r²SCAN run on tetragonal MnRh5Al2 (P4/mmm, #123) finished: net magnetization = 0.00 μB per atom
r²SCAN run on Co16Al14SiB (Amm2) finished: net magnetization = 0.00 μB per atom
r²SCAN run on SrAg7FeV7F48 (C2/m) (remark: the magnetic order is undecided) finished: net magnetization = 0.06 μB per atom
r²SCAN run on tetragonal Sc3Rh4Hg2H (I4/mmm, #139) finished: net magnetization = 0.00 μB per atom
r²SCAN run on monoclinic LiHoO2 (P21/c, #14) (remark: 4f moments left out) finished: net magnetization = 0.00 μB per atom
r²SCAN0 run on trigonal Mg3Nb6O11 (P-3m1, #164) finished: net magnetization = 0.00 μB per atom
r²SCAN run on hexagonal ordered W0.75Mo0.25C (P-6m2, #187) finished: net magnetization = 0.00 μB per atom
r²SCAN run on rhombohedral Bi3ScO6 (R-3, #148) finished: net magnetization = 0.00 μB per atom
r²SCAN run on LiCu3Rh6O12 (P-31m) (remark: the magnetic order is undecided) finished: net magnetization = 0.09 μB per atom
r²SCAN run on rhombohedral Mo6HTe8 (R-3, #148) finished: net magnetization = 0.00 μB per atom
r²SCAN+rVV10 run on tetragonal Sc4ZnSb5 (I4/m, #87) finished: net magnetization = 0.00 μB per atom
r²SCAN run on tetragonal SrLaScIrSiO3 (P4/nmm, #129) finished: net magnetization = 0.00 μB per atom
r²SCAN run on monoclinic Tl2W2O7 (P21/c, #14) finished: net magnetization = 0.00 μB per atom
r²SCAN run on tetragonal Fe17Pt2 (I4/mmm, #139) (remark: the magnetic order is undecided) finished: net magnetization = 0.00 μB per atom
r²SCAN run on KAl11O16(OH)2 (R-3m) finished: net magnetization = 0.00 μB per atom
HSE06 run on Ga23TaB8N32 (P1) finished: net magnetization = 0.03 μB per atom
r²SCAN+U run on trigonal Ca4Fe14O25 (P321, #150) finished: net magnetization = 0.47 μB per atom
r²SCAN run on tetragonal ordered Hf2Se0.5S0.5 (P4mm, #99) (remark: the magnetic order is undecided) finished: net magnetization = 0.00 μB per atom
r²SCAN+rVV10 run on triclinic Nb3S4 (P-1, #2) finished: net magnetization = 0.00 μB per atom
r²SCAN run on triclinic Ba4Zr15N20 (P-1, #2) finished: net magnetization = 0.00 μB per atom
r²SCAN run on tetragonal Mg2PdF6 (P42/mnm, #136) finished: net magnetization = 0.00 μB per atom
r²SCAN+rVV10 run on monoclinic CsBa2AgHg2Te2Se2F2 (Cm, #8) finished: net magnetization = 0.00 μB per atom
r²SCAN+rVV10 run on tetragonal NaInMo2O8 (I-4, #82) finished: net magnetization = 0.00 μB per atom
r²SCAN+rVV10 run on AgW13Te4Se22 (R3) finished: net magnetization = 0.00 μB per atom
r²SCAN+rVV10 run on rhombohedral K2Ba3Ag18 (R-3m, #166) finished: net magnetization = 0.00 μB per atom
r²SCAN run on Hf2ZrGe2C2 (P-3m1) finished: net magnetization = 0.00 μB per atom
r²SCAN run on monoclinic Zn4Ta3NF20 (C2/m, #12) finished: net magnetization = 0.00 μB per atom
r²SCAN run on rhombohedral CsSc4RuS4 (R-3m, #166) (remark: the magnetic order is undecided) finished: net magnetization = 0.04 μB per atom
r²SCAN run on hexagonal Sc2Zr4GaC4Br (P63/mmc, #194) finished: net magnetization = 0.00 μB per atom
r²SCAN run on tetragonal KTaN2 (I-42d, #122) finished: net magnetization = 0.00 μB per atom
r²SCAN run on orthorhombic Mg5Cr7O16 (Cmm2, #35) (remark: the magnetic order is undecided) finished: net magnetization = 0.39 μB per atom
r²SCAN run on orthorhombic LaNi4Ga (Cmmm, #65) finished: net magnetization = 0.00 μB per atom